Computed values

Compound; Symmetry; System; Method; Result
KCrO2 (potassium chromite); P63/mmc; -; r²SCAN+U; "number of electrons in occupied 3p states per K atom 5.9; occupied K 3p band center relative to the valence band maximum -13.63 eV; number of electrons in occupied 3d states per Cr atom 4.1; occupied Cr 3d band center relative to the valence band maximum -2.00 eV; number of electrons in occupied 2p states per O atom 5.1; occupied O 2p band center relative to the valence band maximum -3.04 eV"
Au3CaY; Cmcm; -; DFT (r2SCAN); DOS at EF with SOC 0.64 per eV per atom
BMg; Fmmm; -; DFT (r2SCAN); "number of electrons in occupied 2p states per B atom 3.0; barycentre of the filled part of the B 2p band referenced to the Fermi energy -4.15 eV"
Bi2GeO5; Cm; -; DFT (r2SCAN); "E_hull 117 meV per atom; cohesive energy (E_coh) 4.25 eV per atom; density ρ 7.28 g/cm^3; SOC-corrected formation energy -1.312 eV per atom"
Na2Gd2Ti3O10; I4/mmm; -; DFT (r2SCAN); "density of states effective mass for electrons 1.3 mₑ; effective density of states for electrons at T = 300 K 3.6e+19 cm⁻³; energy separation to the next conduction band of the same spin 0.06 eV; mh 2.7 mₑ; m*_DOS,h 5.3 mₑ; VB effective density of states at 300 K 3e+20 cm⁻³"
Mg(H2PO2)2·6H2O; P42/nmc; -; r²SCAN+rVV10; splitting of the top two valence bands 0.00 eV
CdInS4Y; Imma; -; DFT (r2SCAN); "average volume of yttrium atoms by Bader partitioning 14.2 Å^3; average volume of cadmium atoms by Bader partitioning 21.4 Å^3; average volume of indium atoms by Bader partitioning 15.3 Å^3; average volume of sulfur atoms by Bader partitioning 30.0 Å^3"
BaF5Sb; Pbcm; 121Sb Mössbauer spectrum; DFT (r2SCAN); "Sb Mössbauer isomer shift with respect to InSb -5.65 mm/s; antimony nuclear quadrupole coupling e²Qq 13.27 mm/s; electric field gradient (EFG) Vzz at antimony nuclei -30.3 ×10²¹ V/m²; quadrupole asymmetry parameter for antimony 0.17"